Computed values

We ran Stillinger-Weber (force field) on Cd2ZnS2Se in P3m1 (+3.6% uniaxial strain along [11-20]) and found that its strain energy is 9.599 meV/atom and its stress along the uniaxial loading direction (positive for tension) is 3.505 GPa. When PbSnSSe in Pmm2 ([100]–[010] shear strain: +1.2%) is calculated with PET-OMat-S (machine-learned potential), the strain energy is 0.164 meV/atom and the shear stress component is 0.156 GPa. When ZrTiN in Cmmm (+1% uniaxial strain along [010]) is calculated with PET-OMAD-S (machine-learned potential), the strain energy is 1.226 meV/atom and the stress along the uniaxial loading direction (positive for tension) is 2.818 GPa. When Be3CdO4 in Pm (-1.5% biaxial strain in the (001) plane) is calculated with PBEsol, the strain energy is 3.988 meV/atom and the average in-plane stress (tensile positive) is -4.358 GPa. When Cu6SeS5 in Cm (-1.6% biaxial strain in the (010) plane) is calculated with PET-OMat-S (machine-learned potential), the strain energy is 3.359 meV/atom and the average in-plane stress (tensile positive) is -1.946 GPa. We ran LDA on Ga₇N₂P₅ in R3m ((0001) biaxial strain, ε∥ = +1.5%, ε⊥ = 0) and found that its strain energy is 5.521 meV/atom and its average in-plane stress (tensile positive) is 3.296 GPa. We ran MACE-MPA-0 (machine-learned potential) on TaNb₃AsP₃ in Pmm2 (-1.5% [100] uniaxial strain) and found that its strain energy is 3.154 meV/atom and its stress along the uniaxial loading direction (positive for tension) is -4.224 GPa. We ran PET-OMat-S (machine-learned potential) on ZrPt₂NiSi₄ in Pm (-1.2% [001] uniaxial strain) and found that its strain energy is 0.446 meV/atom and its stress along the uniaxial loading direction (positive for tension) is -0.778 GPa.